Zn2AsF in R3m by PBE+D3 → density of states within about 0.2 eV of the Fermi level 0.041 states/eV per atom
Ni2CaP2 in I4/mmm, +3.6% uniaxial strain along [001] by DFT (PBEsol) → density of states within about 0.2 eV of the Fermi level 0.470 states/eV per atom, energy relative to the unstrained cell 9.905 meV/atom, uniaxial stress, positive in tension 5.921 GPa
Zn2AuV in P4/mmm, on the lattice of MnAuZn2 by r2SCAN+rVV10 → density of states within about 0.2 eV of the Fermi level 0.500 states/eV per atom, mean Fermi velocity 4.552 10⁵ m/s
NbFeCoSi in F-43m, +3% uniaxial strain along [110], other dimensions held by DFT (PBE) → density of states within about 0.2 eV of the Fermi level 0.296 states/eV per atom, mean Fermi velocity 2.657 10⁵ m/s, spin polarisation near the Fermi level 90.76 %, largest spin moment on one atom 1.067 μB
B2 PdCu in Pm-3m by DFT-LDA (remark: doubtful: the average over energy may be far from the value at the Fermi level itself, and can even change the other way) → density of states within about 0.2 eV of the Fermi level 0.962 states/eV per atom
MnRuO4 in Cmmm by DFT (r2SCAN) → density of states within about 0.2 eV of the Fermi level 0.620 states/eV per atom, spin polarisation near the Fermi level -14.15 %, largest spin moment on one atom 2.778 μB
SnInAg2 in P4/mmm by PBE+SOC → density of states within about 0.2 eV of the Fermi level 0.325 states/eV per atom, mean Fermi velocity 11.42 10⁵ m/s
Zr4CN3 in Cmmm, +2% uniaxial strain along [001] by DFT (PBE) → density of states within about 0.2 eV of the Fermi level 0.295 states/eV per atom, energy relative to the unstrained cell 5.442 meV/atom, uniaxial stress, positive in tension 7.210 GPa
PdSn4 in Ccce by DFT (r2SCAN) (remark: doubtful) → density of states within about 0.2 eV of the Fermi level 0.378 states/eV per atom
NbTa in Pm-3m, on the lattice of TaW by AM05 → density of states within about 0.2 eV of the Fermi level 1.304 states/eV per atom, mean Fermi velocity 6.103 10⁵ m/s
zirconium ditelluride in P-3m1, +2% biaxial strain in the (0001) plane, other dimensions held by DFT-LDA → density of states within about 0.2 eV of the Fermi level 0.306 states/eV per atom, mean Fermi velocity 4.782 10⁵ m/s, energy relative to the unstrained cell 7.056 meV/atom, mean in-plane stress, positive in tension 1.976 GPa
PbAgCoFe in F-43m, on the lattice of FeCoCuPb by DFT (PBE) (remark: doubtful) → density of states within about 0.2 eV of the Fermi level 0.458 states/eV per atom, spin polarisation near the Fermi level -16.57 %
Si2GeSn in P3m1, +0.8% biaxial strain in the (11-20) plane by DFT (r2SCAN) → density of states within about 0.2 eV of the Fermi level 0.176 states/eV per atom, energy relative to the unstrained cell 1.095 meV/atom, mean in-plane stress, positive in tension 1.027 GPa
BeAl in P-6m2, at 4 GPa by rev-vdW-DF2 → density of states within about 0.2 eV of the Fermi level 0.390 states/eV per atom, mean Fermi velocity 11.39 10⁵ m/s
CuPt-type Ga2AsSb by DFT (PBEsol) (remark: doubtful) → density of states within about 0.2 eV of the Fermi level 0.019 states/eV per atom
rock-salt AlAs in Fm-3m by DFT (PBE) → density of states within about 0.2 eV of the Fermi level 0.417 states/eV per atom, mean Fermi velocity 7.411 10⁵ m/s, shear modulus (Hill average) 33.19 GPa, Young's modulus (Hill average) 87.78 GPa, Poisson's ratio (Hill average) 0.322, longitudinal speed of sound in a polycrystal 5.283 km/s; vs measured: AlAs (F-43m): shear modulus 44 GPa, Young's modulus 116 GPa, longitudinal speed of sound 5.7 km/s (approximate, derived from GaAs/AlAs superlattice line frequencies with elastic model, along growth axis, Raman folded acoustic phonons); AlAs (zincblende, F-43m): Poisson's ratio 0.3